crystal & symmetry & system & functional & band gap calculated within the local density approximation [eV] \\
\hline
LiNb2O5 & Cmcm & compare: mixture & DFT-LDA & 0.00 \\